{"compound": "RuCuAl4 intermetallic", "space_group": "#166", "system": "(11-20) surface, 8.2 Å film", "method": "DFT (r2SCAN)", "remark": "doubtful: it includes the strain energy of another functional's geometry", "surface formation energy [J/m2]": 1.46}
{"compound": "BaZrO3", "space_group": "Cmmm", "system": "neutral O vacancy (site 1 of 2), under +1.2% of biaxial strain in the (110) plane, 30-atom cell, from the pure elements", "method": "SevenNet-l3i5 (machine-learned potential)", "E_f [eV]": 6.39}
{"compound": "scandium aluminum indium nitride Sc3AlInN5", "space_group": "#44", "method": "DFT-PBEsol", "orientationally averaged effective hole mass (harmonic average) [m_0]": 0.462, "highest Gamma-point phonon wavenumber of the calculated cell [cm^-1]": 672.8}
{"compound": "rock-salt sodium fluoride", "space_group": "#225", "method": "DFT (r2SCAN)", "orientationally averaged effective hole mass (harmonic average) [m_0]": 2.452}
{"compound": "Au", "space_group": "Fm-3m", "system": "Co substituting for Au, 6.25% Co", "method": "DFT-PBEsol", "a-axis length [Å]": 4.056, "avg. dopant–NN distance (12 neighbors) [Å]": 2.826, "atomic volume change ΔΩ/Ω0 [%]": -1.924}
{"compound": "In2GaAlSe6", "space_group": "R3", "method": "DFT-PBEsol", "volume [Å³/atom]": 23.1}
{"compound": "magnesium cadmium zinc oxide MgCdZnO3", "space_group": "#44", "system": "Cu dopant on a Cd site, 1 in 5", "method": "DFT-PBE", "energy of substitution [eV]": 1.54}
{"compound": "aluminum (Al)", "system": "(111) surface, 9.3 Å film", "method": "DFT (r2SCAN)", "work function Φ [eV]": 4.06, "observed": "work function 4.18 eV ((111) face)"}